Calculated properties

Ba3ZnO4 (space group R-3c), (0001) surface, ending in half a plane of O over Ba3ZnO3 by r²SCAN -> surface energy γ 0.5 J/m2
PtCaSb (space group Pnma), (001) surface, terminated by PtSb over Ca by r²SCAN -> surface energy γ 1.0 J/m2
MgBa2C6O6N6 (space group R-3), (01-12) surface, terminated by O (out of CO) over Ba, C (out of CO) and N by r²SCAN -> surface energy γ 0.7 J/m2
SrN2 (space group I4/mmm), (101) surface, terminated by a half layer of Sr over N by r²SCAN -> surface energy γ 1.1 J/m2
AgInS2 (space group R-3m), (10-11) surface, ending in half a plane of Ag over S by r²SCAN -> surface energy γ 0.4 J/m2
AlY5Te4 (space group I4/m), (110) surface, terminated by Te over Y and Te by r²SCAN+rVV10 -> surface energy γ 0.8 J/m2
BiInTe (space group Pnma), (101) surface, ending in Te over InTe by r²SCAN+rVV10 -> surface energy γ 0.4 J/m2
Al2NiY (space group Cmcm), (100) surface, terminated by Al2NiY over Al2NiY by r²SCAN -> surface energy γ 1.8 J/m2